Task: estimate the LDA result for orthorhombic Ni₅Ge (Cmmm, No. 65).
Answer: magnetic moment 0.1 μB/atom

Task: estimate the WC result for the (010) surface of La2NiTiO6 (P21/c) (11.1 Å film).
Answer: magnetic moment 0.2 μB/atom

Task: estimate the HISS result for rhombohedral La₂CoRhO₆ (R-3, No. 148).
Answer: magnetic moment 0.4 μB/atom

Task: estimate the WC result for the (100) surface of Rb2RuCl5Br (I4mm) (7.0 Å film).
Answer: magnetic moment 0.2 μB/atom

Task: estimate the r2SCAN+D3(BJ)-ATM result for the (010) surface of orthorhombic TaVGe (Pnma, No. 62) (5.1 Å film).
Answer: magnetic moment 0.5 μB/atom

Task: estimate the r2SCAN+rVV10 result for the (10-10) surface of hexagonal WCoGe (P-62m, No. 189) (15.6 Å film).
Answer: magnetic moment 0.5 μB/atom

Q: What does HISS give for the (010) surface of orthorhombic VPd₅ (Cmmm, No. 65) (11.4 Å film)?
A: The magnetic moment is 0.2 μB/atom.

Task: estimate the PBEsol result for the (10-10) surface of hexagonal FePt₅ (P-62m, No. 189) (12.4 Å film).
Answer: magnetic moment 0.8 μB/atom

Task: estimate the PBEsol result for the (11-20) surface of hexagonal Mn₄NiAuN₂ (P-6m2, No. 187) (5.6 Å film).
Answer: magnetic moment 1.3 μB/atom

Task: estimate the HSE06 result for the (11-20) surface of rhombohedral FeNi₆ (R-3, No. 148) (9.8 Å film).
Answer: magnetic moment 1.2 μB/atom

Q: What does r²SCAN give for the (100) surface of CdVO3 (Pnma) (7.1 Å film)?
A: The magnetic moment is 0.2 μB/atom.

Task: estimate the PBEsol result for the (10-10) surface of trigonal TaMoFe₄ (P-3m1, No. 164) (12.1 Å film) (remark: doubtful).
Answer: magnetic moment 0.6 μB/atom

Q: What does optPBE-vdW give for a (110) surface slab of Cr₃Pd₂ (about 8 Å thick, with Ta for the outermost Cr)?
A: The magnetic moment is 0.1 μB/atom.

Task: estimate the vdW-DF2 result for a two-dimensional crystal of monoclinic HfVS₂Se₂ (Pm, No. 6) (1 layer).
Answer: magnetic moment 0.2 μB/atom

Q: What does HSE12 give for the (11-20) surface of La2FeCoO6 (R-3) (5.4 Å film)?
A: The magnetic moment is 0.7 μB/atom.

Task: estimate the HISS result for a (100) film of WIr3 (about 9 Å thick ({0001} on the underlying hexagonal axes), with Co for the outermost Ir).
Answer: magnetic moment 0.7 μB/atom